Crystal	System	Method	Remark	O 1s XPS binding energy shift (initial-state approximation) referenced to the mean of all O sites in the defect-free film [eV]	ΔEB(O 1s, initial state) with respect to the same site in the defect-free cell [eV]
amorphous oxide of In and Zn in the atomic ratio 2:1	O atom (bonded to 4 In; 2.78 Å from the defect) at an O vacancy (charge +2; the missing O was bonded to 2 In and 2 Zn; nearest metals Zn at 2.1 Å, In at 2.4 Å, Zn at 2.5 Å, In at 2.7 Å and In at 3.2 Å)	r2SCAN meta-GGA	not checked against measurements; a learned potential made the glass; without the cell's charged background, about 0.2 eV higher per unit of positive charge; with the core hole its sign may differ	0.39	0.15
amorphous oxide of In and Zn in the atomic ratio 1:1	O atom (bonded to 3 In and 1 Zn; 3.44 Å from the defect) at an O vacancy (charge +2; the missing O was bonded to 4 In; nearest metals In at 2.2 Å, In at 2.3 Å, In at 2.4 Å, In at 2.8 Å and Zn at 3.2 Å)	r2SCAN meta-GGA	not checked against measurements; a learned potential made the glass; without the cell's charged background, about 0.2 eV higher per unit of positive charge; with the core hole its sign may differ	0.16	0.21